First-principles data

When the initial uptake of HfI4 with no inhibitor on adsorbate-free Cu(111) paired with hydroxylated monoclinic-phase ZrO2(-111) bearing 4.5 bridging OH per square nanometre (precursor supplied at 10 Pa) is calculated with transition-state theory on rev-vdW-DF2//r2SCAN+rVV10 (no better than guessing on published processes) (remark: this method missed its lab check on sticking probabilities; first steps on ideal surfaces, not a film's selectivity; this approach missed its lab check on selectivity; uptake on Cu(111) may be too high; uptake on ZrO2 may be too high), the decadic logarithm of the uptake rate ratio r(Cu(111))/r(ZrO2) at 150 °C is 0.0, the decadic logarithm of the uptake rate ratio r(Cu(111))/r(ZrO2) at 250 °C is 0.0 and the decadic logarithm of the uptake rate ratio r(Cu(111))/r(ZrO2) at 350 °C is -0.9.